hexagonal rubidium magnesium trifluoride / r2SCAN+rVV10 / shear modulus: 42 GPa / Young's modulus: 104 GPa
Cu3SnP7 (P21/m, no. 11) / HSE06 with spin-orbit coupling where it matters, at 300 K / density-of-states mass of the holes in HSE06: 1.02 mₑ
Co2GaGe2 (P-3m1) / r2SCAN / volume: 13.4 Å³ per atom
bismuth orthosilicate (I-43d, no. 220) / DD-RSH-CAM with spin-orbit coupling / computed excess of the least direct gap over the band gap by DD-RSH-CAM: 0.07 eV
BaIn2Te4 (Cccm) / r2SCAN+rVV10 / bulk modulus: 24 GPa
Y2Si (Cmcm, no. 63) / r2SCAN / density: 4.36 g/cm³ / energy above competing phases: 79 meV/atom / cohesive energy: 4.92 eV/atom / states at Fermi level: 0.27 per eV per atom
KTlGeTe5 (I4/mcm, no. 140), (112) facet / r2SCAN+rVV10 / surface energy: 0.39 J/m²
YCo12B6 (R-3m, no. 166) / r2SCAN / shear modulus: 118 GPa / Young's modulus: 298 GPa